First-principles data

Ca4ZnO5 in I4 / r2SCAN, without spin-orbit coupling, over all directions / mean electron effective mass: 0.45 electron masses
ScGaN2 in Pmc2_1 / HSE06 with spin-orbit coupling where it matters, over all directions / mean electron effective mass: 0.31 electron masses
m-LaNbO4 / HSE06 with spin-orbit coupling where it matters, over all directions / mean electron effective mass: 1.34 electron masses
scheelite LuVO4 / HSE06 with spin-orbit coupling where it matters, over all directions / mean electron effective mass: 2.39 electron masses
gamma-In2Se3 / r2SCAN+rVV10, without spin-orbit coupling, over all directions / mean electron effective mass: 0.16 electron masses [experiment: In2Se3 (phase not stated): electron mass = 0.24 m_e]
orthorhombic BiFeO3 / r2SCAN+U+rVV10, without spin-orbit coupling, over all directions / mean electron effective mass: 1.96 electron masses
Sn6SiO8 in F-43m / HSE06 with spin-orbit coupling where it matters, over all directions / mean electron effective mass: 0.49 electron masses
Ga2SiSe in I-42d / r2SCAN, without spin-orbit coupling, over all directions / mean electron effective mass: 0.24 electron masses
beta-SnB4O7 / r2SCAN meta-GGA / mean electron effective mass: 0.68 electron masses
Ca2ZnN2 in I4/mmm / HSE06 with spin-orbit coupling where it matters, over all directions / mean electron effective mass: 1.17 electron masses
B1 SrO / HSE06 with spin-orbit coupling where it matters, over all directions / mean electron effective mass: 0.52 electron masses [experiment: electron mass = 0.77 m_e (polaron, Hall mobility)]
CuCdAlS3 in C222_1 / r2SCAN, without spin-orbit coupling, over all directions / mean electron effective mass: 0.22 electron masses
PbNd2Si2S8 in Cc / r2SCAN, without spin-orbit coupling, over all directions / mean electron effective mass: 0.89 electron masses
Ba2S3 in I41md / r2SCAN+rVV10 / mean electron effective mass: 0.78 electron masses
AgSbTeO6 in P-31c / HSE06 with spin-orbit coupling where it matters, over all directions / mean electron effective mass: 0.35 electron masses
wurtz-stannite Li2CdSnS4 / r2SCAN+rVV10, without spin-orbit coupling, over all directions / mean electron effective mass: 0.30 electron masses